Calculated properties

Task: estimate the DD-r2SCAN result for the (C_Si + F_C) complex in 4H-silicon carbide (on h-site Si and k-site C, then h-site C and h-site Si after taking an electron, spin moment 1 μB for charge -2 and 0 μB for charge -3, metastable state at charge -3) (remark: one charge is never the lowest (negative U)).
Answer: configuration-coordinate difference ΔQ between the q = -2 and q = -3 equilibrium geometries 1.53 amu^½ Å and ΔR_max between charge states -2 and -3 0.28 angstrom

Task: estimate the HSE result for C on Si's site next to interstitial Na in diamond cubic Si (Fd-3m) (net spin 1 μB at charge 0 and 0 μB at charge -1) (remark: one charge is never the lowest (negative U); the pair isn't bound at some charges).
Answer: configuration-coordinate difference ΔQ between the q = 0 and q = -1 equilibrium geometries 3.53 amu^½ Å and ΔR_max between charge states 0 and -1 0.57 angstrom

Task: estimate the DD-r2SCAN result for Sr_Hf in HfO2 (hafnia) (Pca21, No. 29) (μ_tot(q = +1) = 1 μB, μ_tot(q = 0) = 0 μB) (remark: the same atoms are lower as another defect).
Answer: configuration-coordinate difference ΔQ between the q = +1 and q = 0 equilibrium geometries 3.32 amu^½ Å and ΔR_max between charge states +1 and 0 0.22 angstrom